First-principles data

| Crystal | System | Functional | Remark | Result |
|---|---|---|---|---|
| dissociation of adsorbed Al(N(CH3)2)I into adsorbed Al(N(CH3)2) and adsorbed I on the Al-terminated Al3Ta(110) surface | - | harmonic transition-state theory on optB88-vdW//rev-vdW-DF2 | the same calculation in rev-vdW-DF2 missed its lab check on barriers | log10(k_f/s⁻¹) at 200 °C 5.4; log10(k_f/s⁻¹) at 300 °C 6.6; log10(k_f/s⁻¹) at 400 °C 7.4; log₁₀(k_−1/s⁻¹), reverse step, per site with θ = 1 for each reacting adsorbate, T = 300 °C 12.3 |
| SiCl2CH3* → CH3* + SiCl2* on Ni(111) | - | harmonic transition-state theory on rev-vdW-DF2 | this method missed its lab check on barriers | log10(k_f/s⁻¹) at 200 °C 4.6; log10(k_f/s⁻¹) at 300 °C 5.9; log10(k_f/s⁻¹) at 400 °C 6.9; log₁₀(k_−1/s⁻¹), reverse step, per site with θ = 1 for each reacting adsorbate, T = 300 °C 6.6 |
| B–F bond scission in adsorbed BF on Mo(321) with a B precoverage of 23.4 × 10^14 cm⁻² | 1.11 nm² cell | harmonic transition-state theory on rev-vdW-DF2 | this method missed its lab check on clean surfaces' barriers; the layer has a lower arrangement that the search missed | log10(k_f/s⁻¹) at 200 °C 1.1; log10(k_f/s⁻¹) at 300 °C 3.1; log10(k_f/s⁻¹) at 400 °C 4.5 |
| the reaction SiHBr2* → SiHBr* + Br* on Si-terminated Mo3Si(110) | - | harmonic transition-state theory on r2SCAN+rVV10//rev-vdW-DF2 | the same calculation in rev-vdW-DF2 missed its lab check on barriers | log10(k_f/s⁻¹) at 200 °C 11.4; log10(k_f/s⁻¹) at 300 °C 11.6; log10(k_f/s⁻¹) at 400 °C 11.7; log₁₀(k_−1/s⁻¹), reverse step, per site with θ = 1 for each reacting adsorbate, T = 300 °C 9.9 |